Computed values

PET-OMAD-S+D3(BJ) (machine-learned potential) predicts that a neutral Se-site vacancy (3-fold site) in rhombohedral antimony(III) selenide (35-atom host supercell, Sb-rich regime) has a formation energy E$_{f}$ of 1.09 eV. PET-OMat-S+D3(BJ) (machine-learned potential) predicts that a neutral Se-on-W antisite in WMoSe$_{4}$ (P$\bar{6}$m2, No. 187) (24-atom cell, chemical potentials of the pure elements) has a formation energy E$_{f}$ of 4.24 eV. DFT (PBE) gives a neutral Mo-site vacancy (site 1 of 3) in WMo$_{3}$Te$_{8}$ (Pmm2, No. 25) (24-atom cell, chemical potentials of the pure elements) (remark: doubtful: it includes the strain energy of another functional's geometry) a formation energy E$_{f}$ of 2.74 eV. r2SCAN meta-GGA gives a neutral interstitial Cu atom in In$_{5}$AlN$_{2}$Sb$_{4}$ (Pm, No. 6) (24-atom cell, chemical potentials of the pure elements) a formation energy E$_{f}$ of 0.74 eV. PBE+D3(BJ) gives a neutral Si-on-Sn antisite (next to 4 Sn) in Sn3Si (P-4m2) (32-atom cell, Sn-rich) (remark: doubtful: it includes the strain energy of another functional's geometry) a formation energy E$_{f}$ of -0.09 eV. DFT (PBE) predicts that a neutral Al interstitial in GaAl7As8 (C2/m) (32-atom cell, from the pure elements) (remark: doubtful: it includes the strain energy of another functional's geometry) has a formation energy E$_{f}$ of 1.33 eV. DFT (PBE) predicts that a neutral Mg-site vacancy in MgCdS$_{2}$ (P3m1, No. 156) (36-atom cell, chemical potentials of the pure elements) has a formation energy E$_{f}$ of 5.84 eV. DFT (PBE) predicts that a neutral C interstitial in Sn3In (Pm-3m) (32-atom cell, In-rich) (remark: doubtful) has a formation energy E$_{f}$ of 2.62 eV. LAK predicts that a neutral Ge-on-Si antisite (site 3 of 3) in SnSiGe$_{2}$ (P1, No. 1) (24-atom cell, chemical potentials of the pure elements) (remark: doubtful: it includes the strain energy of another functional's geometry) has a formation energy E$_{f}$ of -0.08 eV. PBE+D3 predicts that a neutral P-site vacancy (site 2 of 2) in B$_{4}$NP$_{3}$ (Pmm2, No. 25) (32-atom cell, chemical potentials of the pure elements) (remark: doubtful: it includes the strain energy of another functional's geometry) has a formation energy E$_{f}$ of 5.18 eV. PBE+D3 gives a neutral O-site vacancy (site 3 of 4) in tetralithium orthosilicate (Li$_{4}$SiO$_{4}$) (P$\bar{1}$, No. 2) (54-atom cell, chemical potentials of the pure elements) (remark: doubtful: it includes the strain energy of another functional's geometry) a formation energy E$_{f}$ of 6.05 eV. WC gives a neutral As-on-P antisite in Al3PAs2 (Imm2) (30-atom cell, from the pure elements) (remark: doubtful: it includes the strain energy of another functional's geometry) a formation energy E$_{f}$ of 0.29 eV. MACE-MPA-0 (machine-learned potential) predicts that a neutral Ru-on-Zr antisite in CsCl-type ZrRu (32-atom host supercell, Zr-rich regime) has a formation energy E$_{f}$ of 4.16 eV. SevenNet-l3i5 (machine-learned potential) gives a neutral Li-site vacancy in trigonal LN (40-atom cell, chemical potentials of the pure elements) a formation energy E$_{f}$ of 4.72 eV. DFT (PBEsol) predicts that a neutral N vacancy (next to 5 Hf and 1 Zr) in Hf4ZrN5 (I4/m) (30-atom cell, from the pure elements) has a formation energy E$_{f}$ of 3.58 eV. optB88-vdW predicts that a neutral Te-on-Ag antisite in AgInTe2 (R-3m) (28-atom cell, from the pure elements) (remark: doubtful: it includes the strain energy of another functional's geometry) has a formation energy E$_{f}$ of 0.30 eV. r2SCAN meta-GGA predicts that a neutral V vacancy in VSi2 (P3112) (27-atom cell, Si-rich) has a formation energy E$_{f}$ of 2.05 eV. DFT-LDA predicts that a neutral Ge vacancy (site 2 of 8) in SiGe2 (P3m1) (36-atom cell, Ge-rich) (remark: doubtful: it includes the strain energy of another functional's geometry) has a formation energy E$_{f}$ of 3.63 eV. MS2 predicts that a neutral P vacancy in CaGa2P2 (P63/mmc) (30-atom cell, from the pure elements) (remark: doubtful: it includes the strain energy of another functional's geometry) has a formation energy E$_{f}$ of 3.22 eV. DFT (PBEsol) gives a neutral Ag-on-Ca antisite in Ca$_{3}$Ag$_{3}$As$_{2}$P (P31m, No. 157) (27-atom cell, chemical potentials of the pure elements) a formation energy E$_{f}$ of 3.22 eV. DFT (PBEsol) gives a neutral O vacancy (next to 1 Cd and 3 Ga) in MgCdGa4O8 (F-43m) (28-atom cell, from the pure elements) a formation energy E$_{f}$ of 3.74 eV. r2SCAN+D4 predicts that a neutral Br-site vacancy in CdSbS$_{2}$Br (C2/m, No. 12) (30-atom cell, chemical potentials of the pure elements) has a formation energy E$_{f}$ of 3.14 eV. DFT (PBE) gives a neutral Sn-site vacancy in SnPbSi$_{6}$ (R3m, No. 160) (32-atom cell, chemical potentials of the pure elements) a formation energy E$_{f}$ of 1.49 eV. DFT (PBEsol) predicts that a neutral In-site vacancy (site 2 of 3) in In$_{3}$GaN$_{4}$ (P3m1, No. 156) (32-atom cell, chemical potentials of the pure elements) (remark: doubtful: it includes the strain energy of another functional's geometry) has a formation energy E$_{f}$ of 6.32 eV. revPBE predicts that neutral interstitial Se in selenium (Se) (P3$_{1}$21, No. 152) (27-atom cell, chemical potentials of the pure elements) (remark: doubtful: it includes the strain energy of another functional's geometry) has a formation energy E$_{f}$ of 3.09 eV. DFT-LDA predicts that a neutral W-on-Mo antisite in WMoS$_{2}$Se$_{2}$ (P3m1, No. 156) (24-atom cell, chemical potentials of the pure elements) (remark: doubtful: it includes the strain energy of another functional's geometry) has a formation energy E$_{f}$ of 0.26 eV. DFT-LDA predicts that a neutral Zr-on-Hf antisite (site 2 of 2) in Hf2ZrTiSi8 (Pm) (24-atom cell, from the pure elements) has a formation energy E$_{f}$ of -0.23 eV. DFT (PBEsol) gives a neutral Cu-site vacancy in TiNbCuAl$_{5}$ (P4/mmm, No. 123) (32-atom cell, chemical potentials of the pure elements) a formation energy E$_{f}$ of 1.30 eV. DFT-LDA gives a neutral Si-site vacancy (next to 2 Ge and 2 Si) in GeSi$_{2}$ (C2/m, No. 12) (Ge-rich limit, 36-atom supercell under -3% (001) biaxial strain ({311} of the parent cubic lattice)) a formation energy E$_{f}$ of 2.80 eV. DFT (PBEsol) gives a neutral As-site vacancy (site 2 of 2) in In$_{2}$PAs (R3m, No. 160) (32-atom cell, chemical potentials of the pure elements) a formation energy E$_{f}$ of 2.28 eV. DFT (PBEsol) predicts that neutral interstitial Al in ScAl$_{3}$C$_{3}$ (P6$_{3}$/mmc, No. 194) (42-atom cell, chemical potentials of the pure elements) (remark: doubtful) has a formation energy E$_{f}$ of 3.40 eV. DFT (PBEsol) gives a neutral O-site vacancy (site 5 of 6) in Pb$_{3}$ZrTi$_{2}$O$_{9}$ (Pmm2, No. 25) (30-atom cell, chemical potentials of the pure elements) (remark: doubtful: it includes the strain energy of another functional's geometry) a formation energy E$_{f}$ of 5.36 eV.